First-principles data

sX-LDA run on PtSSe in R-3m, no. 166, under +1.8% shear between [1-100] and [0001] (remark: doubtful: the gap is so narrow that the bands may be crossed or inverted) finished: theoretical min. direct gap = 0.911 eV
DFT-HSE06 run on K2SbO3F in I4mm, no. 107 finished: theoretical min. direct gap = 3.278 eV
DFT-PBEsol run on Y2ZnIn in Fm-3m, no. 225, +0.5% biaxial strain parallel to (110) finished: lowest Γ-point phonon frequency excluding acoustic modes (imaginary reported as negative) = 105.0 cm-1
HSEsol run on Au2ZnSiO4 in I-4, no. 82, with the lattice vectors of Ag2ZnSiO4 (remark: doubtful) finished: theoretical min. direct gap = 0.731 eV